Simulation summary

| formula | space group | case | method | remark | result |
|---|---|---|---|---|---|
| MgO (magnesium oxide) | - | aluminum–boron defect pair (Al_{Mg}–B_{Mg}), charge +1, spin 1/2, about Cs symmetry, nucleus: O with 5 Mg at 1.96 to 2.05 Å, 2.76 Å from the atom with the most spin | r2SCAN on HSE06 geometries | - | ¹⁷O NQCC 1.53 MHz; N↑ − N↓ in the atom's Voronoi cell 0.040 electrons |
| ordered Hf₀.₅Zr₀.₅O₂ | Pc, no. 7 | aluminum–silicon defect pair (Al_{Hf}–Si_{Hf}), polar orthorhombic phase, Hf and Zr in alternate (001) planes, charge 0, spin 1/2, about C1 symmetry, nucleus: O with 2 Hf at 2.04 to 2.13 Å and 1 Zr at 2.15 Å, 4.85 Å from the atom with the most spin | r2SCAN on HSE06 geometries | a lower, rearranged state exists | ¹⁷O NQCC 1.17 MHz; N↑ − N↓ in the atom's Voronoi cell 0.023 electrons |
| monoclinic HfO₂ | - | strontium–lithium defect pair (Sr_{Hf}–Liᵢ), charge 0, spin 1/2, about C1 symmetry, nucleus: O with 3 Hf at 2.03 to 2.13 Å, 2.77 Å from the atom with the most spin | PBEsol on HSE06 geometries | this charge is never the stable one; the sign means little, as η is near 1 | ¹⁷O NQCC -0.54 MHz |
| monoclinic ZrO₂ | P2₁/c, no. 14 | gallium–niobium defect pair (Ga_{Zr}–Nb_{Zr}), charge +1, spin 1/2, about C1 symmetry, nucleus: O with 3 Zr at 2.04 to 2.20 Å, 2.73 Å from the atom with the most spin | PBEsol on HSE06 geometries | a lower, rearranged state exists; the sign means little, as η is near 1 | ¹⁷O NQCC 1.17 MHz |